compound & space group & case & method & result \\
\hline
Ca2PtAu5Al4 & Cmmm & - & DFT-PBEsol & bulk modulus B 111 GPa \\
Y$_2$Sc$_2$AlN$_5$ & R3m, rhombohedral & uniaxial strain ∥ [1$\bar{1}$00]: -1% & DFT (r2SCAN) & calculated bandgap 0.52 eV \\